## monoclinic La2ScInO6 in #14
DFT-PBE results
remark: doubtful: it includes the strain energy of another functional's geometry
formation energy: -3.00 eV per atom

## RuCo5Al6 in P4/mmm
LAK results
density of states within about 0.4 eV of the Fermi level: 0.267 states/eV per atom

## B20 NiSi in P213, Ge substituting for Si, 25% Ge
DFT-PBE results
density of states within about 0.4 eV of the Fermi level: 0.385 states/eV per atom

## InAs, Ge at the As position (Ge_As), 1 in 16
MACE-MPA-0 (machine-learned potential) results
substitution energy: 0.73 eV

## trigonal HfSn3S2Se6 in #156
vdW-DF-C09 results
calculated widest gap near the Fermi level: 0.528 eV
calculated gap between filled and empty levels: 0.528 eV

## sphalerite (ZnS), neutral Zn vacancy (V_Zn), 32-atom cell
DFT (LDA) results
remark: doubtful: the moment doesn't fit the electron count, so bands are partly filled on this k-mesh
calculated widest gap near the Fermi level: 2.083 eV
calculated gap between filled and empty levels: 0.000 eV
lab value: undoped ZnS (cubic, F-43m): band gap 3.8 eV (single crystal)

## CoNiSi4 in R-3m, (11-20) surface, 5.7 Å film
DFT-PBEsol results
remark: doubtful
density of states within about 0.2 eV of the Fermi level: 0.593 states/eV per atom

## tetragonal ordered Ba0.5Sr0.5Cl2 in #123
DFT-PBEsol results
calculated band gap: 5.04 eV